DFT results

MgSc2N [P63/mmc, no. 194] (under biaxial strain of +3% in the (0001) plane) was studied in DFT-r2SCAN, where its unit-cell edge length a equals 3.335 Å, its unit cell dimension c equals 15.61 Å, its crystallographic density Dx equals 2.833 g cm⁻³, its average nearest-neighbor distance ⟨dNN⟩ equals 2.529 Å, its shortest Mg nearest-neighbour distance equals 3.327 Å and its d_max from Mg to its first coordination shell equals 3.335 Å.
AuSi4Sb2 [C2/m, no. 12] (under biaxial strain of +1% in the (001) plane) was studied in HISS, where its electronic DOS in a window of about ±0.2 eV centered on the Fermi energy equals 0.232 states/eV per atom, its energy relative to the unstrained structure equals 2.289 meV/atom and its average in-plane stress (σxx + σyy)/2 (tensile > 0) equals 1.633 GPa.
RhLiZnGa [Pm] (+2.25% uniaxial strain along [001]) was studied in DFT-HSE06, where its theoretical electronic band gap equals 0.00 eV.
Within GW (G0W0 from r2SCAN), MgLiCuSiSTe3 [P1, no. 1] is found to have a lowest photon energy hν with α ≥ 10 μm⁻¹ of 2.781 eV, an optical reflectivity at a wavelength of 589 nm of 23.04 %, a refractive index at a wavelength of 589 nm of 2.846, a k at 589 nm of 0.004, a refractive index at a wavelength of 193 nm of 2.320 and a k at 193 nm of 1.869.
post-perovskite magnesium metasilicate (+2.4% [100] uniaxial strain) was studied in DFT-PBEsol (remark: doubtful), where its directionally averaged hole effective mass (harmonic mean) equals 1.542 m₀.
Sc3AgZn2 [P-3m1, no. 164] was studied in DFT-PBEsol, where its electronic DOS in a window of about ±0.2 eV centered on the Fermi energy equals 0.914 states/eV per atom.
Within DFT-PBEsol, Ge4SiC [P3m1] (-3% biaxial strain in the (0001) plane) is found to have an electronic DOS in a window of about ±0.2 eV centered on the Fermi energy of 0.253 states/eV per atom, an energy relative to the unstrained structure of 18.21 meV/atom and an average in-plane stress (σxx + σyy)/2 (tensile > 0) of -4.659 GPa.
HfFe4Ag [F-43m] was studied in DFT-r2SCAN, where its net magnetization equals 1.51 μB per atom.
Within r2SCAN+D3(BJ), hafnium pentatelluride (HfTe5) [Cmcm, no. 63] (+1.5% [001] uniaxial strain) is found to have an average transverse strain of -0.364 %.
Within GFN1-xTB (tight binding), 4H-germanium carbide (-4.5% [0001] uniaxial strain) is found to have a volume per atom of 12.1 A^3/atom.
Within DFT-HSE06, MnRu [Pm-3m] (on the lattice of MnFe) is found to have a theoretical electronic band gap of 0.00 eV.
Sr2FeO3H [Immm, no. 71] was studied in DFT-PBEsol (remark: doubtful; without LO-TO splitting), where its highest phonon wavenumber at q = 0 (without LO–TO splitting) equals 1128 cm^-1.